Formula, Symmetry, System, Theory, Remark, Result
zinc-blende InP, -, "nearest-neighbor Cd_{In}–Cd_{In} pair, charge -1, spin 1/2, about C2v symmetry, nucleus: In with 4 P at 2.54 to 2.57 Å, 4.88 Å from the atom with the most spin, mean of 4 alike", r²SCAN on HSE06 geometries, probably depends on the cell's size, N↑ − N↓ in the atom's Voronoi cell -0.001 electrons
gaseous Mg(iPr-amd), -, "name: (N,N'-diisopropylacetamidinato)magnesium", binary-encounter-Bethe (BEB) theory on Hartree-Fock orbitals with an ωB97M-V threshold, this method missed its lab check, peak electron-impact TICS 27.1 Å²
"indium zinc oxide (amorphous, 5 In per 1 Zn)", -, "In atom (bonded to 6 O; 3.73 Å from the defect) at an O vacancy (charge +2; the missing O was bonded to 1 In and 2 Zn; nearest metals In at 2.2 Å, Zn at 2.3 Å, Zn at 2.5 Å, In at 3.2 Å and In at 3.7 Å)", r2SCAN, "not checked against measurements; a learned potential made the glass; without the cell's charged background, about 0.2 eV higher per unit of positive charge; with the core hole its sign may differ", initial-state indium 1s core-electron binding energy minus its mean value in the film without defects 0.20 eV; initial-state In 1s core-level binding energy shift relative to the same atom in the defect-free structure 0.11 eV
gaseous Ir(OAc)2, -, name: bis(acetato)iridium, G0W0@ωB97X-D3(BJ)//ωB97X-D3(BJ), not checked against measurements, "binding energy of occupied level 19 counted down from the HOMO, degenerate levels counted once 17.3 eV; binding energy of occupied level 20 counted down from the HOMO, degenerate levels counted once 18.9 eV; binding energy of occupied level 21 counted down from the HOMO, degenerate levels counted once 24.6 eV; binding energy of occupied level 22 counted down from the HOMO, degenerate levels counted once 30.6 eV; binding energy of occupied level 23 counted down from the HOMO, degenerate levels counted once 33.9 eV"
8-formula-unit perovskite BaZrO3 cell containing 1 Bi and 1 Na in place of Ba atoms, -, "most stable configuration found, stress-free, Pm symmetry, pseudocubic setting (a ≤ b ≤ c)", PBEsol, "the same calculation in r2SCAN+rVV10 missed its lab check; the cell is polar, so this may be a frozen ferroelectric's response; its force constants are noisier than usual", soft-mode frequency along the a axis 105 1/cm; soft-mode frequency along the b axis 38 1/cm; frequency of the c-polarised soft phonon 120 1/cm; relative contribution of the soft mode to the lattice dielectric constant along a 0.14; relative weight of the soft mode in the phonon part of the permittivity (E ∥ b) 0.28; Δε_soft/ε_ion along c 0.11
indium gallium zinc oxide (InGaZnO4), "P2/m, #10", "nearest-neighbor F_{i}–Li_{Zn} pair, ordered cation arrangement, net magnetization 3 μB (q = +1), 2 μB (q = 0), local-minimum rather than ground-state structure for q = 0", DD-r²SCAN, the same atoms are lower as another defect; from an extrapolated curve; such values missed their lab check, "Franck–Condon shift dFC in charge state +1, from the geometry of charge state 0 1.05 eV; SHR in charge state +1, from the geometry of charge state 0 37"
monolayer MoS2, -, "one impact of a neutral 25 eV O atom, θ = 0°, trajectory passing 1.44 Å from one outermost S and 1.89 Å from a second outermost S, substrate at 0 K, snapshot at the projectile's peak force", RPBE on r²SCAN geometries, "not checked against measurements; one trajectory, not a mean", system potential energy measured from that of the unperturbed target and the free projectile 4.62 eV
gaseous InCl2(dmp), -, name: dichloro(3-dimethylaminopropyl)indium, G0W0@ωB97X-D3(BJ)//ωB97X-D3(BJ), not checked against measurements, "binding energy of occupied level 14 counted down from the HOMO, degenerate levels counted once 17.4 eV; binding energy of occupied level 15 counted down from the HOMO, degenerate levels counted once 19.5 eV; binding energy of occupied level 16 counted down from the HOMO, degenerate levels counted once 21.1 eV; binding energy of occupied level 17 counted down from the HOMO, degenerate levels counted once 22.7 eV; binding energy of occupied level 18 counted down from the HOMO, degenerate levels counted once 22.9 eV; binding energy of occupied level 19 counted down from the HOMO, degenerate levels counted once 23.4 eV"
polar orthorhombic (Pca21) ZrO2, -, "clamped to the polar phase's (101) plane at 0% biaxial strain, in its own lowest orientation", HSE06 on r²SCAN+rVV10 geometries, not checked against measurements, relative energy with respect to the ferroelectric Pca2_1 film 0.0 meV per formula unit
"SrTiO3(001) (tetragonal, SrO-terminated), starting from the bare surface, with 2.5 O per square nanometre exchanged for 2 Br apiece", -, A = 1.21 nm² per surface cell, r²SCAN+rVV10, "a rebuilt layer, which a real surface needn't reach; from a provisional projection", "avg. ICOHP (Ti–O back bonds, intact), before modification, surface Ti binding 1 added Br -4.44 eV; post-modification mean ICOHP of surviving back bonds to O at surface Ti bonded to 1 added Br -5.10 eV"
2H-MoTe2, "P63/mmc, #194", Sn_{Mo} center, DD-RSH-CAM, this charge state isn't settled, "r_min(Sn–Te), charge state q = +1 2.87 Å; displacement of Sn from the lattice site in charge state +1 0.07 Å; r_min(Sn–Te), charge state q = 0 2.86 Å; displacement of Sn from the lattice site in charge state 0 0.10 Å; r_min(Sn–Te), charge state q = -1 2.86 Å; displacement of Sn from the lattice site in charge state -1 0.11 Å"
cuprite (Cu2O), -, "Mg_{Cu} center, total magnetic moment 1 μB for q = 0 and 0 μB for q = -1, metastable configuration at q = 0", HISS, such values missed their lab check, FWHM at 0 K of the luminescence from electron capture by a centre of charge 0 0.18 eV; photoluminescence linewidth at 0 K for recombination of a valence-band hole with the defect in charge state -1 0.17 eV